With DD-r²SCAN, we obtain for interstitial N in monoclinic ZrO2 (space group P21/c) (net spin 0 μB at charge +3 and 1 μB at charge +2) (remark: from an extrapolated curve; such barriers missed their lab check, and real ones can be far lower) a classical capture barrier from the configuration-coordinate curves (electron capture at charge +3) of 2.10 eV.
Calculations on interstitial Ti in zinc-blende GaAs (space group F-43m) (net spin 2 μB at charge +2 and 3 μB at charge +1) with DD-r²SCAN (remark: from an extrapolated curve; such barriers missed their lab check, and real ones can be far lower) yield a classical capture barrier from the configuration-coordinate curves (hole capture at charge +1) of 0.36 eV.
With HSE06, we obtain for a pair made of the Zn vacancy and an Al-for-Ga substitution in monoclinic InGaZnO4 (space group #10) (ordered cations, spin moment of 1 μB in the +1 charge state and 0 μB in the 0 charge state) (remark: one charge is never the lowest (negative U); the carrier changes its orbital on the way; from an extrapolated curve; such barriers missed their lab check, and real ones can be far lower) a classical capture barrier from the configuration-coordinate curves (hole capture at charge 0) of 0.00 eV.
With HISS, we obtain for an Ag-for-Ti substitution in antiferrodistortive SrTiO3 (total magnetic moment 2 μB for q = -1 and 1 μB for q = -2) (remark: depends on the cell's size; may include a distortion of the host itself; from an extrapolated curve; such barriers missed their lab check, and real ones can be far lower) a classical capture barrier from the configuration-coordinate curves (electron capture at charge -1) of 0.29 eV.
Calculations on a pair made of the Ga vacancy and an In-for-Ga substitution in wurtzite GaN (space group #186) (total magnetic moment 3 μB for q = 0 and 2 μB for q = -1) with HISS (remark: the spin is unsure; from an extrapolated curve; such barriers missed their lab check, and real ones can be far lower) yield a classical capture barrier from the configuration-coordinate curves (electron capture at charge 0) of 0.80 eV and a classical capture barrier from the configuration-coordinate curves (hole capture at charge -1) of 0.51 eV.
With DD-r²SCAN, we obtain for a Rh-for-Ga substitution in zinc-blende GaP (net magnetization 2 μB (q = 0), 3 μB (q = -1), metastable geometry for q = 0) (remark: from an extrapolated curve; such barriers missed their lab check, and real ones can be far lower) a classical capture barrier from the configuration-coordinate curves (electron capture at charge 0) of 2.32 eV and a classical capture barrier from the configuration-coordinate curves (hole capture at charge -1) of 1.02 eV.
Calculations on Si on Ge's site next to interstitial H in diamond-cubic Ge (space group Fd-3m) (net spin 0 μB at charge +1 and 1 μB at charge 0) with DD-r²SCAN (remark: one charge is never the lowest (negative U); such barriers missed their lab check, and real ones can be far lower) yield a classical capture barrier from the configuration-coordinate curves (hole capture at charge 0) of 1.18 eV.
With DD-r²SCAN, we obtain for a pair made of an O interstitial and Si on the C site in 4H-SiC (space group #186) (quasi-cubic C site, spin moment 1 μB in charge state +1 and 0 μB in charge state 0) (remark: one charge is never the lowest (negative U); such barriers missed their lab check, and real ones can be far lower) a classical capture barrier from the configuration-coordinate curves (electron capture at charge +1) of 0.73 eV, a Marcus capture barrier (electron capture at charge +1) of 0.65 eV and a Marcus capture barrier (hole capture at charge 0) of 0.06 eV.
With HSE06, we obtain for a pair made of the Al vacancy and a Zn-for-Al substitution in wurtzite AlN (total magnetic moment 2 μB for q = 0 and 3 μB for q = -1) (remark: the spin is unsure; may be a broken-symmetry spin state; such barriers missed their lab check, and real ones can be far lower) a classical capture barrier from the configuration-coordinate curves (hole capture at charge -1) of 0.43 eV and a Marcus capture barrier (hole capture at charge -1) of 0.53 eV.
Calculations on a Tc-for-Ti substitution in rutile TiO2 (total magnetic moment 1 μB for q = +2 and 2 μB for q = +1) with HISS (remark: depends on the cell's size; the host also self-traps holes; such barriers missed their lab check, and real ones can be far lower) yield a classical capture barrier from the configuration-coordinate curves (hole capture at charge +1) of 0.07 eV and a Marcus capture barrier (hole capture at charge +1) of 0.05 eV.
With r2SCAN, we obtain for a vacancy of O next to a vacancy of O in HfZrO4 (space group Pc) (on the O site with 2 Hf + 1 Zr neighbours at a mean 2.11 Å and the O site with 2 Hf + 2 Zr neighbours at a mean 2.19 Å, net spin 1 μB at charge +3 and 0 μB at charge +2, in a metastable form at charge +3) (remark: one charge is never the lowest (negative U); the pair isn't bound at some charges; the host also self-traps holes; such barriers missed their lab check, and real ones can be far lower) a classical capture barrier from the configuration-coordinate curves (hole capture at charge +2) of 1.01 eV and a Marcus capture barrier (hole capture at charge +2) of 0.99 eV.
Calculations on a pair made of the O vacancy and a W-for-Hf substitution in monoclinic HfO2 (space group #14) (4-coordinate O site, mean O–Hf bond length 2.20 Å, spin-only moments 2 μB (charge 0) and 3 μB (charge -1), charge -1 in a higher-lying local minimum) with r2SCAN (remark: from an extrapolated curve; such barriers missed their lab check, and real ones can be far lower) yield a classical capture barrier from the configuration-coordinate curves (electron capture at charge 0) of 0.09 eV and a Marcus capture barrier (electron capture at charge 0) of 0.10 eV.